Al5As2Sb3 [I-4m2, #119], +0.5% isotropic strain within the (001) plane; HSE06 hybrid DFT; calculated band gap: 1.5 eV